We ran MVS on Mo3NbHf2 (#166) (-1% equibiaxial strain in (0001)) and found that its N(E) within ~0.2 eV of EF is 0.518 states/eV per atom. We ran MACE-MPA-0 (machine-learned potential) on AgCo2 (#140) (remark: without LO-TO splitting) and found that its highest Γ-point phonon frequency is 302 cm^-1. When AuNaSe (#63) is calculated with hybrid DFT (HSE06), the mass per unit volume is 6.328 g cm⁻³, the mean distance to the closest neighbouring atom is 2.598 Å, the a is 5.745 Å, the lattice parameter b is 7.332 Å, the c-axis lattice parameter is 7.449 Å and the average distance from the Na site to its 13 nearest neighbors is 3.532 Å. When Co4Nb3B5C2 (#63) is calculated with DFT-PBE, the mean atomic volume is 9.3 Å^3/atom.